DFT results

crystal, symmetry, functional, compression modulus [GPa]
Hf2HgI2Br2, C2/m, PBEsol, 16